At the DFT (PBEsol) level, a tantalum interstitial defect in zircon (O<sub>4</sub>SiZr) (in the lowest-energy configuration along its migration path) (remark: not checked against measurements) shows a relaxation volume (charge +2, Fermi level at the valence band top) of 14.6 Å³ and a relaxation volume (charge +2, Fermi level at the conduction band bottom) of 22.9 Å³.
At the DFT (r2SCAN) level, substitutional Ru on Ni sites at the (101) twin boundary of MnP-type NiSi (1 solute atom per 1.01 nm²) (remark: not checked against measurements; the fracture surfaces are metastable) shows a Rice-Wang change in the work of separation per solute atom (negative if embrittling) (solute at its most stable site on either fracture surface) of -0.48 eV, a change in the work of separation per area (solute at its most stable site on either fracture surface) of -0.08 J/m² and a free-surface segregation energy from a substitutional site in bulk NiSi (negative if bound) (solute at its most stable site on either fracture surface) of -0.36 eV.